Pd2AgSb (Fm-3m), (110) surface, 6.8 Å film by r2SCAN+SOC => E_surf 0.9 J/m2